DFT results

compound & system & theory & remark & formation energy shift under -2% in-plane biaxial strain on (111), energetically preferred orientation [meV] \\
\hline
face-centered cubic Au & substitutional Be dopant & PBEsol & it may have changed its form; this method missed its lab check & -134 \\